PET-MAD (a learned potential) gives the Si diffusion step along Si⁰–Si³⁺–O in SiO2/Si(110) interface model C (entry 77, d(Si–Si) = 2.34 Å, ∠Si–O–Si = 158°) at strain ε = -5.0% a formation energy referenced to the atom in crystalline Si of 3.58 eV and a migration energy of 1.48 eV.